crystal & symmetry & system & functional & result \\
\hline
Y$_3$Ru$_2$In intermetallic & P4/mmm & (101) slab, 9.8 Å film & r²SCAN & average DOS within approximately ±0.2 eV of the Fermi level 0.555 states/eV per atom \\
ZrVSe$_4$ (zirconium vanadium selenide) & P2/m & - & LDA & average DOS within approximately ±0.2 eV of the Fermi level 0.638 states/eV per atom; electron spin polarization in an energy window around E$_F$ 71.34 %; maximum spin magnetic moment on a single atom 1.112 μ_B \\
LiRuO3 & R-3c & (11-20) surface, 5.1 Å film & HSE & average DOS within approximately ±0.2 eV of the Fermi level 0.274 states/eV per atom \\
YCuSi (yttrium copper silicide) & P-6m2 & (11-20) slab, 16.3 Å film & HSE & average DOS within approximately ±0.2 eV of the Fermi level 0.423 states/eV per atom \\